The Te_Se[0] defect in ordered CdSe0.5Te0.5 (P-4m2) (32-atom simulation cell) was studied in PBEsol, where its mean radial displacement of the defect's first coordination shell (positive outward) equals 0.135 angstrom and its maximum change in position of a host atom equals 0.135 angstrom. A neutral Al-on-Ga antisite in Ga2AlN3 (Imm2) (30-atom cell) was studied in PBEsol, where its mean radial displacement of the defect's first coordination shell (positive outward) equals -0.048 angstrom and its maximum change in position of a host atom equals 0.049 angstrom. The Ru_Re[0] defect in ReRu (R-3m) (32-atom simulation cell) was studied in PBEsol, where its mean radial displacement of the defect's first coordination shell (positive outward) equals -0.006 angstrom and its maximum change in position of a host atom equals 0.009 angstrom. The Al_In[0] defect (site 1 of 2) in In2Ga3AlAs6 (Pm) (24-atom simulation cell) was studied in PBEsol, where its mean radial displacement of the defect's first coordination shell (positive outward) equals -0.114 angstrom and its maximum change in position of a host atom equals 0.138 angstrom. Within PBEsol, the Al_Au[0] defect in delafossite AuAlO2 (R-3m) (28-atom simulation cell) is found to have a mean radial displacement of the defect's first coordination shell (positive outward) of -0.079 angstrom and a maximum change in position of a host atom of 0.079 angstrom. The v_Mg[0] defect in ordered Mg0.25Zn0.75S0.75Te0.25 (P3m1) (32-atom simulation cell) was studied in PBEsol, where its mean radial displacement of the defect's first coordination shell (positive outward) equals -0.125 angstrom and its maximum change in position of a host atom equals 0.215 angstrom. The v_Ga[0] defect (site 3 of 4) in Ga4Al2N5P (P3m1) (36-atom simulation cell) was studied in PBE, where its mean radial displacement of the defect's first coordination shell (positive outward) equals -0.286 angstrom and its maximum change in position of a host atom equals 0.467 angstrom. Within PBEsol, the v_C[0] defect (6-fold site) in Ga4C3 (R-3m) (28-atom simulation cell) is found to have a mean radial displacement of the defect's first coordination shell (positive outward) of -0.046 angstrom and a maximum change in position of a host atom of 0.060 angstrom. The v_Ta[0] defect in ordered Ta0.5Nb0.5C (R-3m) (28-atom simulation cell) was studied in PBEsol, where its mean radial displacement of the defect's first coordination shell (positive outward) equals 0.044 angstrom and its maximum change in position of a host atom equals 0.108 angstrom. The Te_W[0] defect in ordered W0.5Mo0.5SeTe (P3m1) (24-atom simulation cell) was studied in rev-vdW-DF2, where its mean radial displacement of the defect's first coordination shell (positive outward) equals 0.249 angstrom and its maximum change in position of a host atom equals 0.556 angstrom. Within PBEsol, the Cd_As[0] defect (8-fold site) in RbCd4As3 (R-3m) (32-atom simulation cell) is found to have a mean radial displacement of the defect's first coordination shell (positive outward) of -0.009 angstrom and a maximum change in position of a host atom of 0.075 angstrom. A neutral Zn-on-Sn antisite (site 2 of 2) in Sn3ZnO4 (Pmm2) (32-atom cell) was studied in PBE+D3(BJ), where its mean radial displacement of the defect's first coordination shell (positive outward) equals 0.033 angstrom and its maximum change in position of a host atom equals 0.040 angstrom. Within PBEsol, the Ir_Co[0] defect in IrCoNiAl3 (P4mm) (24-atom simulation cell) is found to have a mean radial displacement of the defect's first coordination shell (positive outward) of 0.033 angstrom and a maximum change in position of a host atom of 0.062 angstrom. The v_O[0] defect (next to 2 Ge and 1 Sn) in ordered Sn0.5Ge0.5O2 (Cmmm) (24-atom simulation cell) was studied in PBE, where its mean radial displacement of the defect's first coordination shell (positive outward) equals -0.169 angstrom and its maximum change in position of a host atom equals 0.770 angstrom. A neutral As vacancy (site 3 of 7) in GaAl6As7 (Cm) (42-atom cell) was studied in PBE, where its mean radial displacement of the defect's first coordination shell (positive outward) equals -0.278 angstrom and its maximum change in position of a host atom equals 0.453 angstrom. Within PBEsol, the Va_C[0] defect in NbVC (P3m1) (27-atom simulation cell) is found to have a mean radial displacement of the defect's first coordination shell (positive outward) of 0.073 angstrom and a maximum change in position of a host atom of 0.116 angstrom.